Computed values

According to PBEsol, Hf3GeCN (space group P-3m1, No. 164) has a N(E) within ~0.4 eV of EF of 0.299 states/eV per atom.
According to WC, CrRu5 (space group P-62m, No. 189) has a N(E) within ~0.4 eV of EF of 0.933 states/eV per atom.
According to r2SCAN+SOC, a neutral Mg-on-Si antisite in Mg3Y3CuSi2 (space group P-62m) (27-atom cell) has a N(E) within ~0.4 eV of EF of 0.407 states/eV per atom.
According to PBEsol, Fe substituting for Co (site 1 of 2) in Co3NiSi8 (space group P4/mmm) (1 in 12) has a N(E) within ~0.4 eV of EF of 0.316 states/eV per atom.